Calculated properties

Q: What does r2SCAN+rVV10 give for a short-circuited Mo(110)/Hf$_{0.5}$Zr$_{0.5}$O$_{2}$(001)/Mo(110) capacitor with a polar Pca2_1 film (8 cation planes thick, ordered alloy, bcc Mo strained to fit the film, abrupt single-domain model, polarization counted from cubic fluorite, with Nb in place of the metal of the electrode's first plane at its top interface, polarized away from the top interface, planes counted from the interface that the polarization points away from) (remark: not checked against measurements)?
A: The cation–anion polar displacement along the film normal in cation plane 2 is 0.30 Å, the cation–anion polar displacement along the film normal in cation plane 3 is 0.31 Å, the cation–anion polar displacement along the film normal in cation plane 4 is 0.31 Å, the cation–anion polar displacement along the film normal in cation plane 5 is 0.31 Å, the cation–anion polar displacement along the film normal in cation plane 6 is 0.32 Å and the cation–anion polar displacement along the film normal in cation plane 7 is 0.31 Å.

Q: What does r2SCAN+rVV10 give for a shorted capacitor of polar (Pca21) Hf0.5Zr0.5O2 (001) between W(110) electrodes (8 cation planes thick, ordered alloy, bcc W strained to fit the film, abrupt single-domain model, polarization counted from cubic fluorite, polarized from bottom to top, with one added O atom between cation planes 6 and 7 from the bottom, one per 79 Å², neutral cell, planes counted from the interface that the polarization points away from) (remark: not checked against measurements; the added atom left the layer that it was put in)?
A: The cation–anion polar displacement along the film normal in cation plane 2 is 0.31 Å, the cation–anion polar displacement along the film normal in cation plane 3 is 0.33 Å, the cation–anion polar displacement along the film normal in cation plane 4 is 0.33 Å, the cation–anion polar displacement along the film normal in cation plane 5 is 0.34 Å, the cation–anion polar displacement along the film normal in cation plane 6 is 0.34 Å and the cation–anion polar displacement along the film normal in cation plane 7 is 0.34 Å.

Task: estimate the r2SCAN+rVV10 result for polar o-phase (Pca21) Hf$_{0.5}$Zr$_{0.5}$O$_{2}$(001) with RuAl(110) top and bottom contacts shorted together (8 cation planes thick, ordered alloy, CsCl-type RuAl strained to fit the film, abrupt single-domain model, polarization counted from cubic fluorite, with 1/2 F added for each outermost cation at its top interface, polarized away from the top interface, planes counted from the interface that the polarization points away from) (remark: not checked against measurements).
Answer: cation–anion polar displacement along the film normal in cation plane 2 0.28 Å, cation–anion polar displacement along the film normal in cation plane 3 0.30 Å, cation–anion polar displacement along the film normal in cation plane 4 0.30 Å, cation–anion polar displacement along the film normal in cation plane 5 0.30 Å, cation–anion polar displacement along the film normal in cation plane 6 0.30 Å and cation–anion polar displacement along the film normal in cation plane 7 0.31 Å

Q: What does r2SCAN+rVV10 give for a ferroelectric Pca2_1 ZrO$_{2}$(001) film sandwiched between Ti-terminated TiN(111) electrodes under short-circuit conditions (8 cation planes thick, rock-salt TiN strained to fit the film, abrupt single-domain model, polarization counted from cubic fluorite, with 1/2 O removed for each outermost cation at its top interface, polarized away from the top interface, planes counted from the interface that the polarization points away from) (remark: not checked against measurements)?
A: The cation–anion polar displacement along the film normal in cation plane 2 is 0.25 Å, the cation–anion polar displacement along the film normal in cation plane 3 is 0.27 Å, the cation–anion polar displacement along the film normal in cation plane 4 is 0.27 Å, the cation–anion polar displacement along the film normal in cation plane 5 is 0.27 Å, the cation–anion polar displacement along the film normal in cation plane 6 is 0.27 Å and the cation–anion polar displacement along the film normal in cation plane 7 is 0.27 Å.